Simulation summary

When 2H-MoS2 (P63/mmc) with F on 2.08% of the S sites (7.7×10²⁰ cm⁻³) (bulk layered crystal, periodic array of neutral dopants, at the undoped r2SCAN+rVV10 lattice, site symmetry m, no spin-orbit coupling) is calculated with r2SCAN on r2SCAN+rVV10 geometries (remark: not checked against measurements; another form is close in energy, and other methods may prefer it; other states lie between the host-like edges), the calculated shift in bandgap energy from the undoped to the doped crystal (host-like band edges) is 0.009 eV.